the (110) PbSn₄Se₅ surface in I4/mmm, no. 139 (thickness t = 9.0 Å) was studied in HSE03, where its electron affinity equals 3.65 eV. ordered Al₀.₇₅Ga₀.₂₅P₀.₇₅As₀.₂₅ in Cm, no. 8 was studied in DFT-PBE, where its calculated band-gap energy equals 1.55 eV. Within DFT-PBE, the (001) Ta₃Ge₂Si₄ surface in C2, no. 5 (thickness t = 13.3 Å) is found to have an average nearest-neighbor distance of 2.601 Å, a film thickness measured between the outermost atomic centers of 11.67 Å and a shortest interatomic distance of 2.523 Å. A sheet of SbNbS₄ in P2/m, no. 10 (2 layers thick) was studied in r2SCAN+D3(BJ)-ATM+SOC, where its electron work function equals 5.66 eV. Within SCAN, a neutral O interstitial in CoZnO3 in R-3 (40-atom cell) is found to have a M_tot per cell of 8 μB and a largest atomic spin magnetic moment of 0.660 μB. A neutral As-on-In antisite (next to 3 As and 1 Sb) in In2Ga2SbAs3 in R3m (32-atom cell, from the pure elements) was studied in DFT-PBE, where its formation enthalpy equals 1.38 eV. the (100) TiAl surface in P4/nmm, no. 129 (thickness t = 5.6 Å) was studied in DFT-r2SCAN, where its E_surf equals 1.63 J/m^2. the (11-20) KScO₂ surface in R-3m, no. 166 (thickness t = 9.6 Å) was studied in DFT-HSE06, where its IP equals 4.74 eV. Within DFT-PBE, substitutional Cu on the Co site (CuCo) in mattagamite (CoTe₂) (sublattice concentration 1/8) is found to have a density of states N(E) averaged over approximately EF ± 0.4 eV of 0.684 states/eV per atom and a largest atomic spin magnetic moment of 0.001 μB. the (0001) hexagonal close-packed Al surface (thickness t = 4.7 Å) was studied in MS2 (remark: doubtful), where its density of states N(E) averaged over approximately EF ± 0.2 eV equals 0.600 states/eV per atom. Within rSCAN, ordered Al₀.₅In₀.₅ in P4/mmm, no. 123 is found to have a density of states N(E) averaged over approximately EF ± 0.4 eV of 0.405 states/eV per atom. Within DFT-PBE, a (10-10) film of Al₆C₃SeS₂ (~10 Å thick ({11-20} of the parent hexagonal lattice)) is found to have an electron affinity of 3.15 eV.